{"compound": "gaseous V(NtBu)I3", "system": "name: (tert-butylimido)triiodovanadium", "method": "ωB97X-D3(BJ)", "Hirshfeld charge on the V atom [e]": 0.21, "Hirshfeld charge on the tert-butylimido ligand [e]": 0.03, "Hirshfeld charge on each I atom [e]": -0.08}
{"compound": "gaseous VH(NHMe)3", "system": "name: hydridotris(methylamido)vanadium", "method": "ωB97X-D3(BJ)", "Hirshfeld charge on the V atom [e]": 0.39, "Hirshfeld charge on the lone H on the central V [e]": -0.15, "least positive Hirshfeld charge on one methylamido ligand [e]": -0.09, "most positive Hirshfeld charge on one methylamido ligand [e]": -0.06, "Hirshfeld spin population on the V atom": 1.00, "Hirshfeld spin population on the lone H on the central V": -0.01}
{"compound": "gaseous V(SMe)4⁺", "system": "singlet, cation of: tetrakis(methanethiolato)vanadium", "method": "ωB97X-D3(BJ)", "Hirshfeld charge on the V atom [e]": 0.23, "least positive Hirshfeld charge on one methanethiolato ligand [e]": 0.15, "most positive Hirshfeld charge on one methanethiolato ligand [e]": 0.23}